Computed values

An O atom (neighbours Ga at 1.85 Å (which has 4 O), In at 2.15 Å (6 O), In at 2.18 Å (6 O); 3.21 Å from the defect) at an O vacancy (charge 0; the missing O was bonded to 2 In and 1 Ga; nearest metals Ga at 1.6 Å, In at 1.9 Å, In at 2.6 Å, In at 3.5 Å and In at 3.7 Å) in amorphous In-Ga-Zn-O (In:Ga:Zn = 3:1:1) was studied in r2SCAN with half a core hole (remark: such values missed their lab check; a learned potential made the glass; it may ionize in a larger cell), where its change in oxygen K-edge X-ray absorption onset energy from that of the same atom without the defect equals -0.42 eV and its defect-induced shift of the same atom's O K-edge absorption centroid equals 0.07 eV.